tetragonal LiZnPO<sub>4</sub> (lithium zinc orthophosphate) (I-4), -1% uniaxial strain along [100]
functional: DFT-HSE06
computed minimum direct energy gap: 7.159 eV

zinc-blende AlP (F-43m), +3% shear strain between [110] and [001]
functional: HISS
computed minimum direct energy gap: 4.531 eV
experiment: unstrained AlP (F-43m): smallest direct gap 3.6 eV (298 K, at zone centre)